[r2SCAN] Cd2ZnO3 [Imm2]: average phonon frequency ⟨ω⟩ = 273 cm⁻¹, Debye temperature from the first moment of the phonon density of states = 524 K, largest phonon band gap = 120 cm⁻¹, zero-point vibrational energy = 50.8 meV/atom, mass-specific isochoric heat capacity at 298 K = 0.370 kJ/(kg K)